DFT results

SCAN run on SnBi2Se2S in Imm2 (remark: doubtful: it includes the strain energy of another functional's geometry) finished: formation energy referenced to the Immm phases of SnBi2Se3 and SnBi2S3 = 8.525 meV atom⁻¹